At the HSE06 on r²SCAN+rVV10 geometries level, a rutile-type TiO2–GeO2 superlattice with (001) interfaces (alternating 5 and 1 cation planes, zero stress) (remark: not checked against measurements) shows an energy with respect to 0.833 rutile TiO2 + 0.167 rutile GeO2 of 42.2 meV per formula unit.